With PBEsol, we obtain for ScVAs2 (R-3m) (+0.8% biaxial strain in the (0001) plane) an out-of-plane strain normal to (0001) of -0.758 %.
Calculations on TiPtS2Se2 (P-3m1) (+3% biaxial strain in the (0001) plane) with rev-vdW-DF2 yield an out-of-plane strain normal to (0001) of -3.030 %.
With PBEsol, we obtain for ordered Ga0.75Al0.25N (P3m1) (+3% biaxial strain in the (0001) plane) an out-of-plane strain normal to (0001) of -1.514 %.
Calculations on HfZrCN (R3m) (-1.5% biaxial strain in the (0001) plane) with PBEsol yield an out-of-plane strain normal to (0001) of 0.953 %.
With LDA, we obtain for ordered Ge0.1Si0.9 (R3m) (-1.5% biaxial strain in the (0001) plane) an out-of-plane strain normal to (0001) of 0.705 %.
Calculations on Si3Ge2Sn (P3m1) (+1% biaxial strain in the (0001) plane) with r2SCAN yield an out-of-plane strain normal to (0001) of -0.377 %.
With PBE+D3(BJ), we obtain for ordered In0.375Ga0.625Te0.375Se0.625 (P3m1) (-1.5% biaxial strain in the (0001) plane) an out-of-plane strain normal to (0001) of 0.938 %.
With PBEsol, we obtain for CaCdZnSb2 (P3m1) (+1% biaxial strain in the (0001) plane) an out-of-plane strain normal to (0001) of -0.827 %.
Calculations on HfZr2Ti2N5 (R3m) (+0.75% biaxial strain in the (0001) plane) with PBEsol yield an out-of-plane strain normal to (0001) of -0.598 %.
Calculations on WVS3Se (P3m1) (-0.8% biaxial strain in the (0001) plane) with PBE+D3(BJ) yield an out-of-plane strain normal to (0001) of 0.292 %.
With PBE+D3(BJ), we obtain for ordered In0.5Ga0.5S (R3m) (-1% biaxial strain in the (0001) plane) an out-of-plane strain normal to (0001) of 0.572 %.
With PBEsol, we obtain for LaYAl2O6 (R32) (+1.6% biaxial strain in the (0001) plane) an out-of-plane strain normal to (0001) of -0.777 %.
Calculations on Al3P2As (P3m1) (+2.4% biaxial strain in the (0001) plane) with PBE yield an out-of-plane strain normal to (0001) of -1.149 %.
Calculations on diantimony tritelluride (R-3m) (-1% biaxial strain in the (0001) plane) with PBE+D3(BJ) yield an out-of-plane strain normal to (0001) of 1.081 %.
Calculations on In3GaP4 (R3m) (-1.6% biaxial strain in the (0001) plane) with PBEsol yield an out-of-plane strain normal to (0001) of 0.928 %.
With PBE+D3(BJ), we obtain for tetradymite-type Sb2SeTe2 (-1.6% biaxial strain in the (0001) plane) an out-of-plane strain normal to (0001) of 1.695 %.